Q: What does HSE give for an O atom (bonded to 3 Zr at 2.04 to 2.22 Å; 0.7 Å into the amorphous ZrO2 from the interface) in a stack of a-ZrO₂ on a-Al₂O₃ (remark: one small model of the interface)?
A: The oxygen partial atomic charge (IAO scheme, ground state) is -0.76 e.

Q: What does r²SCAN give for the fcc Rh(111) / fcc Ir(111) junction (the lowest in energy of 3 small samples, listed from the bottom up, strained by up to 0.6%, close-packed rows parallel, with about 25% of the atoms exchanged at random between the two interfacial planes) (remark: this method missed its lab check; the mixing is imposed, and needn't be stable; it has moments that may be an artifact)?
A: The work of adhesion between Rh (bottom) and Ir (top), including the demixing energy is 4.87 J/m^2.

Q: What does PBEsol on r²SCAN geometries give for the prismatic SF lying in the (112̄0) plane of GaAs in P6₃mc (R = 1/2[11̄01]) (remark: not checked against measurements)?
A: The fault energy per unit area is 409 mJ/m².

Q: What does CCSD(T)//ωB97X-D3(BJ) give for the gas-phase DEA pathway from BF₃(NH₃) to F plus a BF₂(NH₃)⁻ ion consisting of weakly bound subunits (remark: not checked against measurements)?
A: The thermodynamic threshold (T = 0 K) is 6.70 eV.

Task: estimate the LDA result for a 4-layer stack of H-MoTe2 in AbA BcB CbC AcA stacking (sites lettered from the bottom, anions in capitals) (remark: not checked against measurements).
Answer: in-plane lattice constant held at the single-layer value 3.465 Å, electrostatic potential difference (vacuum above minus vacuum below) 0.0 mV and out-of-plane 2D polarization (positive upward) 0.000 pC/m

Task: estimate the HSE06//r²SCAN+rVV10 result for rearranged NH₂/NH-terminated amorphous Si₃N₄ after replacement of 1.7 NH₂/nm² with F (lateral cell area of 1.16 nm²) (remark: one patch of a glass that a learned potential made).
Answer: valence band maximum of the slab's upper half relative to vacuum -6.14 eV and LUMO energy of the top half of the slab with respect to the vacuum level -0.94 eV

Q: What does LDA give for Pca2₁ HfO₂ with 6.25% Sr on cation sites, compensated by vacancies on 3.12% of O sites (σ = 0, Hf₃₀Sr₂O₆₂ SQS (one configuration), homogeneous P reversal through Pbcm, O anions traversing the metal planes) (remark: not checked against measurements)?
A: The polarization reversal barrier is 142.0 meV per formula unit, the E_reversed − E_initial (dopants fixed in place) is -0.1 meV per formula unit and the Psp (half the switching charge along c) is 63.0 μC cm⁻².

Task: estimate the scalar-relativistic CCSD(T) result for a single gas-phase pair of neutral Kr and Sr atoms (lowest electronic state found, unrestricted calculation) (remark: less sure, as one determinant describes the pair poorly; unlike r2SCAN's).
Answer: N↑ − N↓ at 1.2 Å separation 2

Q: What does r²SCAN give for Sn_Ga with added F near the a-Al₂O₃/a-InGaZnO₄ interface (within non-crystalline InGaZnO₄, 0.6 Å from interface no. 1) (remark: one site in one model; not checked against measurements)?
A: The energy released on binding a free F atom, with the Fermi level at the valence-band maximum of amorphous InGaZnO₄ is 1.25 eV, the Eb(F) at EF = midgap of a-InGaZnO₄ (vs. free F atom, Eb > 0 means bound) is 2.01 eV and the binding energy of F relative to a free F atom (positive if bound), Fermi level at the CBM of amorphous InGaZnO₄ is 2.76 eV.

Task: estimate the rev-vdW-DF2 result for the reaction SiH3OH* → SiH2OH* + H* on Si-terminated tetragonal WSi2(112) (remark: this method missed its lab check).
Answer: activation energy from the adsorbed reactant 0.37 eV and ETS relative to the gas-phase reactant -0.23 eV

Task: estimate the r²SCAN ΔSCF on r²SCAN+rVV10 geometries result for a B atom (in B2H6; bonded to 3 H, and to Si and Ti of the surface) of reacted B2H6 (rearranged) on bare TiSi₂ (001) substrate (C54 phase) (adsorbed at a surface density of 0.64 × 10¹⁴ per cm²) (remark: not checked against measurements; the thin slab distorts; the surface is metastable, as it has a lower form; other products may be lower).
Answer: chemical shift of the boron 1s binding energy relative to B with 4 H and one B as neighbours in B₂H₆ vapour after adding the work function of the surface without adsorbate -4.25 eV, initial-state contribution to the B 1s core-level shift relative to B bonded to 4 H and B in gas-phase B₂H₆ (work function of the adsorbate-free surface added) -0.65 eV and core-hole screening contribution to the B 1s XPS shift from B coordinated to 4 H and B in B₂H₆ vapor with the pre-adsorption surface work function added -3.60 eV

Task: estimate the vdW-DF2 result for (benzene)(1,3-cyclohexadiene)ruthenium adsorbed on Ru(0001), with a full layer of H in fcc hollows (associative (non-dissociative) adsorption at 0.99 nm⁻²) (remark: not checked against measurements).
Answer: electronic adsorption energy ΔE_ads, exothermic negative -0.59 eV

Task: estimate the r²SCAN+rVV10 result for a surface Si atom (bonded to 3 O, and to C of the adsorbate; 2.3 Å below the adsorbate-free surface's top heavy atom) beside reacted CO (turned into C2H3O (with CH3 from the slab, on Si)) on α-cristobalite SiO₂(101) with a surface Si–CH₃ density of 4.9 nm⁻² (adsorbed at a surface density of 0.61 × 10¹⁴ per cm²) (remark: other products may be lower).
Answer: shortest Si–O bond 1.60 Å, maximum bond distance r_max(Si–O) 1.62 Å and interatomic distance of the Si-C bond (substrate to adsorbate) 1.91 Å

Q: What does ωB97X-D3(BJ) give for gaseous CH3CF2CH3⁺ (doublet, cation of: 2,2-difluoropropane)?
A: The net Hirshfeld spin on the carbon centre with no bonded hydrogen neighbours is 0.21 and the Hirshfeld spin density on each fluorine atom is 0.10.

Task: estimate the HSE06 on r²SCAN geometries result for an O atom (bonded to 4 In at 2.14 to 2.30 Å) in amorphous-phase In₂O₃ (defect-free, melt-quenched sample 1) (remark: such values missed their lab check; a learned potential made the glass).
Answer: C_Q(¹⁷O) 1.09 MHz

Q: What does HSE06 on r²SCAN geometries give for an In atom (bonded to 5 O; 3.12 Å from the defect) at interstitial H (charge -1; as a hydroxyl; nearest metals Ga at 2.4 Å, Ga at 2.5 Å, In at 2.6 Å, Zn at 3.0 Å and In at 3.1 Å) in In-Ga-Zn oxide (amorphous, 5:1:3 metal atomic ratio) (remark: such values missed their lab check, which had only other elements; a learned potential made the glass; it may ionize in a larger cell; metals trap two of the electrons, and in HSE06 such forms are almost never as stable as charge +1; includes a lasting rearrangement of the glass)?
A: The ¹¹⁵In C_Q is -243 MHz.

Q: What does HSE06 on r²SCAN geometries give for an O atom (bonded to 1 In and 2 Ga; 2.97 Å from the defect) at an O vacancy holding one H (charge -1; as H on metal; the missing O was bonded to 2 In and 1 Ga; nearest metals Ga at 2.0 Å, In at 2.6 Å, In at 2.9 Å, Ga at 2.9 Å and Zn at 3.3 Å) in low-density amorphous InGaZnO₄ (5.53 g/cm³) (remark: such values missed their lab check; a learned potential made the glass; metals trap two of the electrons, and in HSE06 such forms are almost never as stable as charge +1)?
A: The C_Q(¹⁷O) is 5.11 MHz.

Q: What does r²SCAN give for a Ga atom (neighbours O at 1.83, 1.91, 1.92, 1.99 and 2.16 Å; nearest metal Ga at 2.84 Å; 4.91 Å from the defect) at an O vacancy (charge +1; the missing O was bonded to 2 Ga and 1 Zn; nearest metals Ga at 1.4 Å, Ga at 1.8 Å, Zn at 2.6 Å, Ga at 3.5 Å and Zn at 3.6 Å) in amorphous Ga-Zn mixed oxide with a molar Ga-to-Zn ratio of 2:1 (remark: not checked against measurements; a learned potential made the glass; this method's Ga and In couplings were 30 to 70% too small in two measured radicals; the isotropic part lacks core polarization; this form is never the stable one in HSE06)?
A: The A_iso(⁶⁹Ga) is 14.2 MHz, the ⁶⁹Ga hyperfine tensor eigenvalue closest to zero is 13.1 MHz, the intermediate-magnitude principal value of the ⁶⁹Ga hyperfine tensor is 13.5 MHz and the ⁶⁹Ga hyperfine coupling Azz (largest-magnitude principal value) is 16.0 MHz.

Q: What does r²SCAN with HSE06 band edges give for a C atom occupying an O lattice site in beta-Ga₂O₃ (Wyckoff letter i, multiplicity 4, bonded to 3 Ga, mean bond length 1.87 Å) (remark: a charge may not be stable; such peaks were too low in GaN)?
A: The luminescence peak if a centre of charge +1 captures an electron radiatively is 0.86 eV.

Task: estimate the rev-vdW-DF2 result for cleavage of hydrogen from surface-bound CH₃CHC, with CH₂CHC and H both staying adsorbed, on TaSi₂(101̄2) terminated by silicon (remark: not checked against measurements; the surface itself rearranges).
Answer: surface reaction energy ΔE, each adsorbate in its own cell -0.03 eV

Task: estimate the HISS + one-dimensional multiphonon theory with HSE06 coupling result for F on C's site in 4H-SiC in P63mc (on the quasi-cubic site of C, net spin 0 μB at charge +3 and 1 μB at charge +2, in a metastable form at charge +3) (remark: one charge is never the lowest (negative U); the repulsion is overstated; such values missed their lab check badly, and real capture can be far faster).
Answer: hole capture cross-section σp at 300 K via direct multiphonon emission, defect charge q = +2 before capture 1.8e-22 cm²

Q: What does r²SCAN+rVV10 give for a free-standing (111) film of 5 cation layers cut from monoclinic (P21/c) HfO2 (bare) (remark: not checked against measurements)?
A: The in-plane surface stress τ in the direction of the 7.26 Å cell vector (positive in tension) is 4.84 N/m, the surface stress τ transverse to the 7.26 Å unit-cell edge (τ > 0 tensile) is 2.11 N/m and the shear surface stress abs(f12) (axis 1 along the 7.26 Å lattice vector) is 1.43 N/m.

Q: What does r²SCAN+rVV10 give for the reaction Mo(CO)6 → Mo(CO)5* + CO* at a full inhibitor layer of methanethiol (bound by MeSH → CH3S* + ½ H2; 8.1 per nm²) on clean W(110) (lateral cell area: 1.48 nm²) (remark: not checked against measurements; a higher saddle may lie on the way; other bonds change too; the inhibitors move aside, over an unknown barrier; the top may be a constrained point on the way into the layer)?
A: The transition-state energy relative to the separated reactants is 2.68 eV and the change in transition-state energy due to the inhibitor (inhibited − uninhibited, most favorable site on each) is 8.29 eV.

Q: What does r²SCAN+rVV10 with PBEsol's Born charges and ε∞ give for anatase TiO2 with 2 Al for Ti and 2 Cl for O in 8 formula units (lowest arrangement found, stress-free, space group P-1, the ideal anatase cell's axes a ≤ b, single domain at 0 K and fixed strain) (remark: this method missed its lab check)?
A: The differential permittivity along a averaged over fields from −1 to +1 MV/cm is 20.6, the induced dipole moment per unit volume along a at 1 MV/cm is 1.74 μC cm⁻² and the Wst (1 MV/cm, E ∥ a) is 0.87 J/cm³.